Crystal, Symmetry, System, Functional, Result
CsLaCdTe3, Cmcm, -, hybrid DFT (HSE06), calculated largest energy gap near the Fermi level 2.467 eV; calculated energy separation between the highest filled and lowest empty states 2.467 eV
H6LiNa2Rh, "Fm-3m, No. 225", "neutral point defect v_Na, cell size N_atoms = 40", hybrid DFT (HSE06), calculated largest energy gap near the Fermi level 3.272 eV; calculated energy separation between the highest filled and lowest empty states 0.000 eV; total magnetization of the cell 1 μB; max. atomic spin moment ms 0.033 μB